formula, symmetry, system, method, remark, result, lab value
Sn6S5, No. 12, +0.8% [001] uniaxial strain, CHGNet 0.3.0 (machine-learned potential), doubtful: it relaxed to a cell whose proportions differ from the given one's by over 8%, atomic volume 26.0 Å³/atom, -
Sc2AsPO6, No. 160, -, HSE06, -, computed energy gap 4.96 eV, -
Ca2AuO2I, R-3m, "+1.5% biaxial strain in the (10-10) plane, other dimensions held", PBEsol, -, strong-absorption onset (α = 10 μm⁻¹) 3.147 eV; R(589 nm) 17.67 %; 589 nm refractive index 2.451; imaginary part of the refractive index at 589 nm 0.000; 193 nm refractive index 2.233; imaginary part of the refractive index at 193 nm 1.580, -
Sc4GaC2Pb, No. 187, -, r2SCAN+rVV10, -, mean density of states in a window of roughly ±0.2 eV centred on E_F 0.200 states/eV per atom, -
cubic strontium nickel tungstate, -, -, LDA+U, -, magnetic moment per atom 0.20 Bohr magnetons per atom, -
Ti2SSe3, No. 11, -, HSE06, doubtful: it includes the strain energy of another functional's geometry, E_form -1.19 eV/atom, -
Mg3CuO4, No. 166, -, r2SCAN, -, E_form -2.39 eV/atom, -
ScPt5As, No. 123, -, MACE-MPA-0 (machine-learned potential), -, bulk modulus 192 GPa, -
stannite-type Ag2ZnGeSe4, -, -, HSE06, doubtful: it includes the strain energy of another functional's geometry, E_form -0.41 eV/atom, -
tetrafluorogermane, No. 15, -, HSE06+BSE, -, binding energy of the lowest Q = 0 exciton 3.766 eV; energy of the lowest optically active exciton 5.293 eV; refractive index at 589 nm including excitonic effects 1.440, -
TlInSe, No. 12, -, PET-MAD-S 1.6 (machine-learned potential), -, E_form -0.44 eV/atom, -
face-centered cubic argon, -, at p = 3 GPa, rVV10, -, average electron effective mass 0.47 mₑ, "Ar (solid, Fm-3m) at ambient pressure: electron mass = 0.5 m_e (from Wannier series of Xe impurity, impurity exciton spectra)"